Computed values

According to PET-OMat-S+D3(BJ) (machine-learned potential), InGaAl2P4 [P-42m, no. 111] has a formation energy of -0.43 eV/atom.